Simulation summary

Ga₃Mo₄Se₁₁ in P321 was studied in HSE, where its calculated VBM–CBM gap equals 1.98 eV.

Ta3VB8 in Fmmm was studied in r²SCAN, where its max. atomic moment equals 0.92 Bohr magnetons, its saturation magnetization equals 0.10 T, its absolute DOS spin polarization at EF equals 11 % and its magnetic energy difference ΔE = E_other − EFM (lowest-energy other order) equals 8.5 meV per magnetic atom.